Simulation summary

formula & case & method & remark & lg(r_net / s⁻¹) per site, competing pathways excluded, T = 150 °C & lg(r_net / s⁻¹) per site, competing pathways excluded, T = 250 °C & lg(r_net / s⁻¹) per site, competing pathways excluded, T = 350 °C \\
\hline
amorphous SiO2 film surface with an areal OH density of 4.1/nm² & reaction [C4H10O2Si]H* + Ru(EtCp)2 → [C4H10O2Si]Ru(EtCp)* + EtCpH (Ru(EtCp)2 = bis(ethylcyclopentadienyl)ruthenium) at a full inhibitor layer of butyltrihydroxysilane (bound by Si(nBu)(OH)3 + H* → SiC4H11O2* + H2O; 2.8 per nm²), cell footprint 1.45 nm², gas pressure set to 10 Pa & transition-state theory on ωB97M-V//r2SCAN+rVV10 & not checked against measurements; one patch of a glass that a learned potential made; the slab has a lower form; with estimated vibrations & -20.4 & -16.5 & -14.1 \\